Simulation summary

crystal; symmetry; case; functional; remark; result; lab value
Na₅YO₄; Immm; -; DFT-HSE06; -; calculated electronic band gap 3.5 eV; -
L12 Mn3Ge; Pm-3m; -; DFT-r2SCAN; -; "shear modulus μ 68 GPa; Young's modulus 160 GPa"; -
La4Mg; I4/mmm; -; DFT-r2SCAN; -; cell volume per atom 36 Å^3/atom; -
ordered Cd₀.₂₅Zn₀.₇₅Se; P4̄3m; -; an independent-particle absorption spectrum (r²SCAN, shifted to HSE06's gap); -; calculated absorption onset relative to the band gap 0.02 eV; -
wurtzite-stannite Cu₂ZnGeS₄; Pmn2₁; -; AMSET without the carriers' screening of phonons (r²SCAN's bands fitted to HSE06's, with spin-orbit coupling); -; hole mobility at p = 10¹⁹ cm⁻³ and 300 K (AMSET) 29 cm²/(V s); -
Cs₂Se; Pnma; wavelength: 230, thickness: 2000, diameter: 80, bias: 5, gap: HSE06, bands: semilocal; a photodiode's simulation (drift-diffusion, with HSE06's gap and AMSET on r²SCAN's bands); -; "photodiode 3 dB bandwidth 1.82 GHz; photodiode quantum efficiency (QE) at 230 nm 100 %; efficiency-bandwidth product 1.82 GHz; photocurrent density at saturation 106.4 A/cm²"; -
ScCoSn(101) surface; Pnma; -; DFT-r2SCAN; -; work function Φ 3.8 eV; -
HfPdCuIn; F4̄3m; -; r²SCAN+rVV10; -; "hyperbolic bandwidth 0.00 eV; CIELAB chroma 14; CIE 1976 lightness (L*) 72.2; a* value 7; b* 12; plasma energy (minimum over polarisation directions) 4.28 eV"; -
Th4BS3; Cmmm; -; DFT-r2SCAN; -; "shear modulus μ 55 GPa; Young's modulus 141 GPa"; -
Zr₂TaC₃; Immm; -; DFT-r2SCAN; -; "ωp,mid/ωp,max (principal values) 0.98; solar absorptance αs (flat surface) 51 %; daylight transmittance at a film thickness of 10 nm 44 %; LSPR quality factor −ε′/ε″ (λ = 633 nm) 0.00; 633 nm reflectivity 28 %; reflectance difference between polarizations at 633 nm 1 points"; -
Rb₃AuSn₄; Pmmn; -; r²SCAN+rVV10; -; "κL along a at 300 K (BTE, r2SCAN) 0.37 W/m·K; r2SCAN lattice thermal conductivity κL in the b direction at 300 K from the phonon Boltzmann equation 0.34 W/m·K; lattice thermal conductivity κL in the c direction at 300 K from the phonon BTE with the r2SCAN functional 0.87 W/m·K; MFP below which phonons contribute 50% of κ_lat at 300 K (r²SCAN, BTE) 15.8 nm; average LTC at 300 K excluding isotope scattering, from r2SCAN Boltzmann transport calculations 0.53 W/m·K; r2SCAN+rVV10 four-phonon scattering fraction for heat-carrying modes at 300 K 15.9 %"; -
ordered BeTe₀.₆Se₀.₄; C2; gap: HSE06, wavelength: 292, thickness: 500; r²SCAN with independent particles and HSE06's gap; -; "spread of the absorption onset energy E_onset between polarisations 0.28 eV; linear absorption coefficient at a wavelength of 292 nm 1.83 per μm; photovoltaic efficiency limit for an absorber thickness of 500 nm 0.2 %; ε∞ (IPA) 6.40; Abbe number 17.6"; -
B2 DyZn(111) surface; -; -; DFT-r2SCAN; -; surface energy per unit area 1.3 J/m²; -
La₃Mg₄Si₄(107) surface; Immm; -; DFT-r2SCAN; -; surface energy per unit area 0.9 J/m²; -
Fe₃Ni₆Zn; P2₁/m; -; DFT-r2SCAN; -; "site magnetic moment (max.) 3.08 μB; saturation magnetic polarisation Js 1.29 T; absolute value of the spin polarization at EF 50 %; FM stabilisation energy against the most favourable competing order 20 meV per magnetic atom"; -
AgGaSeS; Cc; -; strained cells' levels (r²SCAN, without spin-orbit coupling); -; electron deformation potential 5.6 eV; -
Hf₃O; R3̄c; -; the Boltzmann equation for a metal (r²SCAN, scaled by Ziman's formula, with PBEsol's spin-orbit correction); -; Ziman resistivity ρe-ph at T = 77 K (r²SCAN plus SOC correction, if any) 8.80 micro-ohm cm; -
Ta₃GaN; Pm3̄m; -; DFT-r2SCAN; -; "site magnetic moment (max.) 0.06 μB; saturation magnetic polarisation Js 0.07 T; absolute value of the spin polarization at EF 19 %"; -
Zr₄FeN₂; Cmcm; -; DFT-r2SCAN; -; B0 174 GPa; -
Ca₂RuH₆; Fm3̄m; -; DFT-r2SCAN; -; "density 3.35 g/cm3; ΔE vs. competing phases -265 meV/atom; cohesive energy 3.43 eV per atom"; density = 3.32 g/cm³ (fluorite-type metal lattice)
half-Heusler ZrNiSn; F4̄3m; -; a calculation of effective masses (r²SCAN on HSE06's structure, without spin-orbit coupling); -; energy separation between the VBM and the opposite-spin valence band edge 0.00 eV; -
TiGe₂O₆; P4₂/mnm; -; HSEsol; -; heat of formation -2.3 eV per atom; -
In2BiSe; I41/amd; -; r²SCAN+rVV10; -; "shear modulus μ 25 GPa; Young's modulus 65 GPa"; -
Sb₄Te₂S(101̄7) surface; R3̄m; -; r²SCAN+rVV10; perhaps lowered by a distortion; surface energy per unit area 0.5 J/m²; -
K₂SnO₃; Pnma; -; r²SCAN+rVV10; -; total magnetic moment per atom 0.0 Bohr magnetons per atom; -
orthorhombic SiS₂; Ibam; -; DFT-HSE06; -; calculated direct band gap 4.21 eV; -
CuCd2AlTe4; I-4; -; r²SCAN+rVV10; -; total magnetic moment per atom 0.0 Bohr magnetons per atom; -
YWN₂; Pnma; -; r²SCAN+rVV10; -; heat of formation -1.3 eV per atom; -
orthorhombic SiSe2; Ibam; temperature: 300; Boltzmann equation in the hybrid HSE06+D3; -; "mean phonon thermal conductivity at 300 K from Boltzmann transport with the HSE06 hybrid functional 6.31 W/m·K; lattice thermal conductivity along the least conductive direction at 300 K (BTE, HSE06) 1.16 W/m·K; ratio of largest to smallest principal lattice thermal conductivity at 300 K from the phonon Boltzmann equation at the HSE06 level 14.20; mean frequency-normalised phonon linewidth at 300 K from HSE06 Boltzmann transport 1.75 %; proportion of lattice thermal conductivity due to interband phonon tunnelling at 300 K (Boltzmann transport, HSE06) 1.93 %"; -
HfBe₂(101̄2) surface; P6/mmm; -; DFT-r2SCAN; -; work function Φ 4.0 eV; -
LiCoAlF₆; P4₂nm; -; r²SCAN+U; -; "shear modulus μ 43 GPa; Young's modulus 112 GPa"; -
CaGdSb; I4/mmm; -; Meep, on r²SCAN; -; "image contrast of the mask's dense lines 93.1 %; mask-induced best-focus difference between two pitches 10.6 nm"; -